bare Si0.5Ge0.5(100), with buckled dimers (p(2×2)), In atom (in CH3In; bonded to C, and to Si and Ge of the surface) of reacted InMe3 (split into CH3In (on Ge and Si), CH3 (on Ge) and CH3 (on Si)), coverage 0.82 per nm²; r2SCAN ΔSCF on r2SCAN+rVV10 geometries (remark: its lab check passed, but had no case like this; one random arrangement of the alloy; its calibration, in a metal, may not carry over; other products may be lower); In 3d5/2 BE (vs. E_vac of the adsorbate-free surface, one-point calibration to experiment) 449.33 eV